DFT results

| formula | system | functional | remark | transition level above valence band of amorphous In2O3 (0/-1) [eV] | transition level below conduction band of amorphous In2O3 (0/-1) [eV] | transition level above valence band of amorphous HfO2 (0/-1) [eV] | transition level below conduction band of amorphous HfO2 (0/-1) [eV] |
|---|---|---|---|---|---|---|---|
| interstitial H atom in the vicinity of the a-HfO2/a-In2O3 interface | site in a-HfO2 at 3.4 Å from interface no. 1, bound to 1 O in the +1 state and to 2 Hf in the -1 state | HSE | one site in one model; a metastable level; not converged with the cell's size; its depth differs with its charge; this method missed its lab check | 0.65 | 1.39 | 0.92 | 4.63 |